Simulation summary

| Formula | Case | Method | Remark | Result |
|---|---|---|---|---|
| surface reaction IrH(CO)₄_ads → Ir(CO)₄_ads + H_ads on Ir(111) with 5.8 × 10¹⁴ cm⁻² of preadsorbed CO | 1.03 nm² surface supercell | harmonic transition-state theory on rev-vdW-DF2 | this method missed its lab check on clean surfaces' barriers; the layer rearranges into a higher form than its reference, and a lower one may exist; an adsorbed state may be short-lived; it may split as it lands; only an estimate, as no saddle converged; may be too fast, as any rise to the separated fragments isn't counted | decadic logarithm of the forward rate coefficient in s⁻¹ at 200 °C 11.8; decadic logarithm of the forward rate coefficient in s⁻¹ at 300 °C 12.1; decadic logarithm of the forward rate coefficient in s⁻¹ at 400 °C 12.4 |
| HfSi(210) surface reaction SiClF* → SiF* + Cl* (Si-terminated slab, cell edges b < c < a) | - | harmonic transition-state theory on RPBE//rev-vdW-DF2 | - | decadic logarithm of the forward rate coefficient in s⁻¹ at 200 °C 10.8; decadic logarithm of the forward rate coefficient in s⁻¹ at 300 °C 11.2; decadic logarithm of the forward rate coefficient in s⁻¹ at 400 °C 11.4; log10 of the backward rate constant in site⁻¹ s⁻¹ at 300 °C and unit coverages 10.8 |
| the reaction SiHSiH* → 2 SiH* on Rh(100) | - | harmonic transition-state theory on optB88-vdW//rev-vdW-DF2 | the same calculation in rev-vdW-DF2 missed its lab check on barriers; an adsorbate has partly split | decadic logarithm of the forward rate coefficient in s⁻¹ at 200 °C 1.9; decadic logarithm of the forward rate coefficient in s⁻¹ at 300 °C 3.8; decadic logarithm of the forward rate coefficient in s⁻¹ at 400 °C 5.2 |
| AlHCl* → AlCl* + H* step on Al-terminated D0₂₃-ZrAl₃(110) | - | harmonic transition-state theory on optB88-vdW//rev-vdW-DF2 | the same calculation in rev-vdW-DF2 missed its lab check on barriers | decadic logarithm of the forward rate coefficient in s⁻¹ at 200 °C 10.8; decadic logarithm of the forward rate coefficient in s⁻¹ at 300 °C 11.3; decadic logarithm of the forward rate coefficient in s⁻¹ at 400 °C 11.6; log10 of the backward rate constant in site⁻¹ s⁻¹ at 300 °C and unit coverages 12.1 |
| Mo(C₆H₆)₂* → Mo(C₆H₆)* + C₆H₆* step on Si-terminated tetragonal-phase MoSi₂(112) at an Mo pre-coverage of 19.4 nm⁻² | 1.65 nm² surface supercell | harmonic transition-state theory on optB88-vdW//rev-vdW-DF2 | the same calculation in rev-vdW-DF2 missed its lab check on clean surfaces' barriers; the surface itself rearranges; an adsorbed state may be short-lived; the barrier may be far too high, as the path may not begin at the reactant's lowest pose; only an estimate, as no saddle converged; may be too fast, as any rise to the separated fragments isn't counted | decadic logarithm of the forward rate coefficient in s⁻¹ at 200 °C -6.3; decadic logarithm of the forward rate coefficient in s⁻¹ at 300 °C -3.0; decadic logarithm of the forward rate coefficient in s⁻¹ at 400 °C -0.6 |
| reaction Ru(EtCp)2* → Ru(EtCp)* + (EtCp)* on Ru(10-15) precovered with 5.9 O per nm² | 1.69 nm² surface supercell | harmonic transition-state theory on rev-vdW-DF2 | this method missed its lab check on clean surfaces' barriers; the layer rearranges into a higher form than its reference, and a lower one may exist; an adsorbate's ring lies on the surface, and has nearly left its metal; an adsorbed state may be short-lived; the search may have missed a lower arrangement of the layer; may be too fast, as any rise to the separated fragments isn't counted | decadic logarithm of the forward rate coefficient in s⁻¹ at 200 °C 7.7; decadic logarithm of the forward rate coefficient in s⁻¹ at 300 °C 8.7; decadic logarithm of the forward rate coefficient in s⁻¹ at 400 °C 9.4 |
| reaction Ni(tmeda)* → Ni(CH3N(CH2)CH2CH2N(CH3)CH3)* + H* on Al-terminated Ni2Al3(10-11) | tmeda: tetramethylethylenediamine | harmonic transition-state theory on r2SCAN+rVV10//rev-vdW-DF2 | the same calculation in rev-vdW-DF2 missed its lab check on barriers | decadic logarithm of the forward rate coefficient in s⁻¹ at 200 °C -1.2; decadic logarithm of the forward rate coefficient in s⁻¹ at 300 °C 1.2; decadic logarithm of the forward rate coefficient in s⁻¹ at 400 °C 2.9; log10 of the backward rate constant in site⁻¹ s⁻¹ at 300 °C and unit coverages -2.0 |
| Cl loss from SiH₃Cl* to give SiH₃* and Cl* on the Si-terminated (110) facet of Mo₃Si already carrying 8.9 Si adatoms per nm² | 1.35 nm² surface supercell | harmonic transition-state theory on r2SCAN+rVV10//rev-vdW-DF2 | the same calculation in rev-vdW-DF2 missed its lab check on clean surfaces' barriers | decadic logarithm of the forward rate coefficient in s⁻¹ at 200 °C 6.8; decadic logarithm of the forward rate coefficient in s⁻¹ at 300 °C 7.6; decadic logarithm of the forward rate coefficient in s⁻¹ at 400 °C 8.1; log10 of the backward rate constant in site⁻¹ s⁻¹ at 300 °C and unit coverages -1.4; log10 of the reactive sticking coefficient at 300 °C -4.2 |
| reaction AlI3* → AlI2* + I* on Al-terminated θ-CuAl2(001) precovered with 2.2 dmap per nm² | 1.83 nm² cell, dmap: 1-dimethylamino-2-propoxide | harmonic transition-state theory on rev-vdW-DF2 | this method missed its lab check on clean surfaces' barriers; the surface itself rearranges; may be too fast, as any rise to the separated fragments isn't counted | decadic logarithm of the forward rate coefficient in s⁻¹ at 200 °C 11.5; decadic logarithm of the forward rate coefficient in s⁻¹ at 300 °C 11.7; decadic logarithm of the forward rate coefficient in s⁻¹ at 400 °C 11.9 |
| reaction MoO2(acac)2* → MoO2(CH3C(O)CHC(CH2)O)(acac)* + H* on Mo(321) precovered with 1.2 acac per nm² | 1.67 nm² cell, acac: acetylacetonate | harmonic transition-state theory on r2SCAN+rVV10//rev-vdW-DF2 | the same calculation in rev-vdW-DF2 missed its lab check on clean surfaces' barriers; may be too fast, as any rise to the separated fragments isn't counted | decadic logarithm of the forward rate coefficient in s⁻¹ at 200 °C 2.9; decadic logarithm of the forward rate coefficient in s⁻¹ at 300 °C 4.6; decadic logarithm of the forward rate coefficient in s⁻¹ at 400 °C 5.9; decadic logarithm of the reactive sticking coefficient at 300 °C in the absence of blocking by the layer 0.0 |
| the reaction AlH(CH3)2* → Al(CH3)2* + H* on Al-terminated γ-TiAl(110) precovered with 7.3 Br per nm² | 1.37 nm² cell | harmonic transition-state theory on r2SCAN+rVV10//rev-vdW-DF2 | the same calculation in rev-vdW-DF2 missed its lab check on clean surfaces' barriers; the surface itself rearranges; the layer has a lower arrangement that the search missed; the barrier may be too high, as the path starts above the reactants' lowest state; the saddle has no imaginary mode on a rigid slab; may include a further rebuilding of the surface; the slab's lower magnetic state isn't used | decadic logarithm of the forward rate coefficient in s⁻¹ at 200 °C 2.4; decadic logarithm of the forward rate coefficient in s⁻¹ at 300 °C 4.1; decadic logarithm of the forward rate coefficient in s⁻¹ at 400 °C 5.4 |
| Ni–ligand bond scission in Ni(CH₃N(CH₃)CH₂C(CH₃)O)* forming Ni* and CH₃N(CH₃)CH₂C(CH₃)O* on NiAl(100) with Al termination | - | harmonic transition-state theory on optB88-vdW//rev-vdW-DF2 | the same calculation in rev-vdW-DF2 missed its lab check on barriers; an earlier saddle may be higher | decadic logarithm of the forward rate coefficient in s⁻¹ at 200 °C 7.2; decadic logarithm of the forward rate coefficient in s⁻¹ at 300 °C 8.1; decadic logarithm of the forward rate coefficient in s⁻¹ at 400 °C 8.7; log10 of the backward rate constant in site⁻¹ s⁻¹ at 300 °C and unit coverages 4.8 |
| reaction Si2H6* → 2 SiH3* on Co/Si-terminated CoSi(100) precovered with 13.7 Si per nm² | 1.17 nm² surface supercell | harmonic transition-state theory on RPBE//rev-vdW-DF2 | the reactant is unbound in this method, so this means little | decadic logarithm of the forward rate coefficient in s⁻¹ at 200 °C -0.7; decadic logarithm of the forward rate coefficient in s⁻¹ at 300 °C 1.4; decadic logarithm of the forward rate coefficient in s⁻¹ at 400 °C 2.9 |
| the reaction Co(tmeda)Cl2* → Co(CH3N(CH3)CH2CHN(CH3)CH3)Cl2* + H* on Co/Si-terminated CoSi2(110) | tmeda: tetramethylethylenediamine | harmonic transition-state theory on optB88-vdW//rev-vdW-DF2 | the same calculation in rev-vdW-DF2 missed its lab check on barriers; a much lower path may exist; further bonds break past the saddle | decadic logarithm of the forward rate coefficient in s⁻¹ at 200 °C 4.4; decadic logarithm of the forward rate coefficient in s⁻¹ at 300 °C 6.2; decadic logarithm of the forward rate coefficient in s⁻¹ at 400 °C 7.5; log10 of the backward rate constant in site⁻¹ s⁻¹ at 300 °C and unit coverages 6.8; log10 of the reactive sticking coefficient at 300 °C 0.0 |
| surface reaction NH₃* + I* → NH₂* + HI* on NiSi(010) (setting b < a < c) with a mixed Ni/Si surface termination | - | harmonic transition-state theory on r2SCAN+rVV10//rev-vdW-DF2 | the same calculation in rev-vdW-DF2 missed its lab check on barriers | log10(kf/s⁻¹) at 200 °C, per site at unit coverages -3.2; log10(kf/s⁻¹) at 300 °C, per site at unit coverages -0.3; log10(kf/s⁻¹) at 400 °C, per site at unit coverages 1.8; log10 of the backward rate constant in site⁻¹ s⁻¹ at 300 °C and unit coverages 11.1 |
| bond scission of adsorbed NHN that gives N₂* and H* on platinum (111) | - | harmonic transition-state theory on RPBE//rev-vdW-DF2 | the saddle is mainly another motion than the bond's breaking | decadic logarithm of the forward rate coefficient in s⁻¹ at 200 °C 7.9; decadic logarithm of the forward rate coefficient in s⁻¹ at 300 °C 9.0; decadic logarithm of the forward rate coefficient in s⁻¹ at 400 °C 9.7; log10 of the backward rate constant in site⁻¹ s⁻¹ at 300 °C and unit coverages -3.8 |